First-principles data

Calculations on an O atom (neighbours In at 2.09 Å (which has 5 O), In at 2.20 Å (5 O), In at 2.23 Å (6 O), In at 2.30 Å (6 O); 2.4 Å from the defect) at an O vacancy (charge +1; the missing O was bonded to 2 In and 2 Ga; nearest metals Ga at 1.9 Å, In at 2.1 Å, Ga at 2.5 Å, In at 2.6 Å and Ga at 3.4 Å) in low-density a-InGaZnO₄ (ρ = 5.53 g/cm³) with HSE06 on r2SCAN geometries (remark: not checked against measurements; a learned potential made the glass; this form is never the stable one in HSE06) yield an oxygen-17 isotropic hyperfine coupling (HFC) of -63.9 MHz, a ¹⁷O hyperfine coupling A_xx (smallest-magnitude principal value) of -55.5 MHz, a principal value of A(¹⁷O) with the second-largest magnitude of -55.9 MHz and a principal ¹⁷O HFCC (largest in magnitude) of -80.4 MHz.